crystal	functional	remark	formation energy of an Au vacancy, E_f^vac [eV]
Au self-diffusion along the Σ5 (001) twist grain boundary in fcc Au	RPBE	the same calculation in r2SCAN missed its lab check	0.28